Computed values

- clean β-Si3N4(0001), etch step CF4(g) → CF2 (on 1 N) + 2 F (each on 1 Si), with the surface's Si-N formed (CF4 breaking its C-F bond), 1.50 nm² cell: r²SCAN+rVV10 (remark: the surface is metastable, as it has a lower form) Bader charge of the reacting Si atom at the transition state 3.05 e, Bader charge of the reacting N atom at the transition state -2.26 e, Bader charge of the reacting C atom at the transition state 2.38 e, Bader charge of the reacting F atom at the transition state -0.85 e